Simulation summary

We ran GGA-PBEsol on CaMgPb2P4 (space group Aem2, no. 39) and found that its density of states within about 0.4 eV of the Fermi energy is 0.149 states/eV per atom and its ΔE relative to the I-4 configuration is 18.37 meV/atom.